Calculated properties

MgV2O4 [P1, #1]
functional: r2SCAN+U
nearest-neighbour V–O distance: 1.89 Å
nearest-neighbour Mg–O distance: 1.96 Å

Sc6In5Ga [Cmmm, #65]
functional: r2SCAN
nearest-neighbour Sc–In distance: 3.05 Å
nearest-neighbour Sc–Ga distance: 3.06 Å

La2Pt4In3Ge [P-4m2, #115]
functional: r2SCAN
nearest-neighbour Pt–Ge distance: 2.62 Å
nearest-neighbour Pt–In distance: 2.62 Å
nearest-neighbour La–Pt distance: 3.43 Å

Ta2Mo3 [P4/mmm, #123]
functional: r2SCAN
shortest Mo–Mo bond length: 2.74 Å
nearest-neighbour Ta–Mo distance: 2.77 Å

La3O3Cl [R-3]
functional: r2SCAN
nearest-neighbour La–O distance: 2.38 Å
nearest-neighbour La–Cl distance: 3.16 Å

CsPbErBr6 [P312]
functional: r2SCAN+rVV10
nearest-neighbour Er–Br distance: 2.77 Å
nearest-neighbour Pb–Br distance: 3.01 Å
nearest-neighbour Cs–Br distance: 3.55 Å

K3Li3MgBr8 [R-3m, #166]
functional: r2SCAN+rVV10
nearest-neighbour Mg–Br distance: 2.71 Å
nearest-neighbour Li–Br distance: 2.77 Å
nearest-neighbour K–Br distance: 3.20 Å

Sc5Si2Te [I4/mcm]
functional: r2SCAN
shortest Si–Si bond length: 2.66 Å
nearest-neighbour Sc–Si distance: 2.75 Å
nearest-neighbour Sc–Te distance: 3.02 Å

Ta2Pd6Pt [C2/m]
functional: r2SCAN
shortest Pd–Pd bond length: 2.67 Å
nearest-neighbour Ta–Pd distance: 2.70 Å
nearest-neighbour Ta–Pt distance: 2.73 Å

Li2Tl2IrO6 [C2/m, #12]
functional: r2SCAN
nearest-neighbour Ir–O distance: 1.96 Å
nearest-neighbour Li–O distance: 2.00 Å
nearest-neighbour Tl–O distance: 2.34 Å

ScPt7 [Fm-3m, #225]
functional: r2SCAN
shortest Pt–Pt bond length: 2.80 Å
nearest-neighbour Sc–Pt distance: 2.80 Å

CuCoV2O7 [P1, #1]
functional: r2SCAN+U
nearest-neighbour V–O distance: 1.64 Å
nearest-neighbour Cu–O distance: 1.93 Å
nearest-neighbour Co–O distance: 1.98 Å

MgAl2 [Fd-3m, #227]
functional: r2SCAN
shortest Al–Al bond length: 2.69 Å
nearest-neighbour Mg–Al distance: 3.16 Å

ScNi2Al5 [Immm, #71]
functional: r2SCAN
nearest-neighbour Ni–Al distance: 2.31 Å
nearest-neighbour Sc–Ni distance: 2.96 Å

NaSnP [P63mc]
functional: r2SCAN+rVV10
nearest-neighbour Sn–P distance: 2.60 Å
nearest-neighbour Na–P distance: 2.94 Å

BaAg4Sn [F-43m, #216]
functional: r2SCAN
shortest Ag–Ag bond length: 2.88 Å
nearest-neighbour Ag–Sn distance: 3.38 Å
nearest-neighbour Ba–Ag distance: 3.39 Å

C10H14Cl2N4OZn [P-1, #2]
functional: r2SCAN+rVV10
nearest-neighbour N–H distance: 1.01 Å
nearest-neighbour C–H distance: 1.08 Å
nearest-neighbour C–N distance: 1.30 Å
nearest-neighbour C–O distance: 1.35 Å
shortest C–C bond length: 1.39 Å
nearest-neighbour Zn–N distance: 1.96 Å

FeIr5 [P2/m, #10]
functional: r2SCAN
nearest-neighbour Fe–Ir distance: 2.67 Å
shortest Ir–Ir bond length: 2.68 Å

Li6Sr3Ta2O11 [Pmma, #51]
functional: r2SCAN
nearest-neighbour Li–O distance: 1.80 Å
nearest-neighbour Ta–O distance: 1.86 Å
nearest-neighbour Sr–O distance: 2.47 Å

Sc2InAl [Pmmm, #47]
functional: r2SCAN
shortest Sc–Sc bond length: 3.00 Å
nearest-neighbour Sc–Al distance: 3.04 Å
nearest-neighbour Sc–In distance: 3.10 Å

CaNi4Ag [F-43m]
functional: r2SCAN
shortest Ni–Ni bond length: 2.44 Å
nearest-neighbour Ni–Ag distance: 2.87 Å
nearest-neighbour Ca–Ni distance: 2.88 Å

ScPd12In3 [P4/mmm, #123]
functional: r2SCAN
shortest Pd–Pd bond length: 2.80 Å
nearest-neighbour Sc–Pd distance: 2.80 Å
nearest-neighbour Pd–In distance: 2.82 Å

CoRhIr2 [Cm, #8]
functional: r2SCAN
nearest-neighbour Co–Rh distance: 2.64 Å
nearest-neighbour Rh–Ir distance: 2.64 Å
shortest Ir–Ir bond length: 2.65 Å

NaPu(CO3)2 [Pmc21, #26]
functional: r2SCAN+U
nearest-neighbour C–O distance: 1.28 Å
nearest-neighbour Na–O distance: 2.30 Å
nearest-neighbour Pu–O distance: 2.45 Å

SrMgRh4 [F-43m]
functional: r2SCAN
shortest Rh–Rh bond length: 2.63 Å
nearest-neighbour Mg–Rh distance: 3.10 Å
nearest-neighbour Sr–Rh distance: 3.10 Å

Ce5Mg41 [I4/m]
functional: r2SCAN
shortest Mg–Mg bond length: 2.87 Å
nearest-neighbour Ce–Mg distance: 3.42 Å

Y10Ga3Bi3 [P-62m, #189]
functional: r2SCAN
nearest-neighbour Y–Ga distance: 3.03 Å
nearest-neighbour Y–Bi distance: 3.06 Å
shortest Y–Y bond length: 3.11 Å

LiNi6Si6 [P6/mmm, #191]
functional: r2SCAN
nearest-neighbour Ni–Si distance: 2.33 Å
shortest Si–Si bond length: 2.36 Å
nearest-neighbour Li–Si distance: 2.58 Å

Ca2Ag7 [Cmcm, #63]
functional: r2SCAN
shortest Ag–Ag bond length: 2.73 Å
nearest-neighbour Ca–Ag distance: 3.18 Å

Ce2UTaN4 [P2/m]
functional: r2SCAN
nearest-neighbour Ta–N distance: 2.18 Å
nearest-neighbour U–N distance: 2.32 Å
nearest-neighbour Ce–N distance: 2.49 Å

Ba2Au2Zn15 [R-3m, #166]
functional: r2SCAN
shortest Zn–Zn bond length: 2.62 Å
nearest-neighbour Au–Zn distance: 2.80 Å
nearest-neighbour Ba–Au distance: 3.19 Å

Ti3ZnC2 MAX phase
functional: r2SCAN
nearest-neighbour Ti–C distance: 2.07 Å
nearest-neighbour Ti–Zn distance: 2.87 Å